compound; case; theory; remark; result
Gd-doped wurtzite Al₀.₇₅Sc₀.₂₅N with Gd on 2.08% of cation sites; unstressed, one Al₃₅Sc₁₂GdN₄₈ SQS, uniform polarity inversion across the flat-layer hexagonal state; LDA; not checked against measurements; "energy barrier for polarization reversal 88.7 meV per formula unit; energy of the switched state referenced to the as-built state, dopants staying on the same sites 8.9 meV per formula unit"
polar orthorhombic (Pca21) HfO2 with Y on 6.25% of the cation sites and Nb on 6.25% of the cation sites; stress-free, one quasi-random Hf28Y2Nb2O64 cell, uniform polarization reversal with oxygen crossing the cation planes, through Pbcm; PBEsol; not checked against measurements; "energy barrier for polarization reversal 157.8 meV per formula unit; energy of the switched state referenced to the as-built state, dopants staying on the same sites 1.0 meV per formula unit; spontaneous polarization Ps (half the switched charge along c) 67.5 μC/cm2"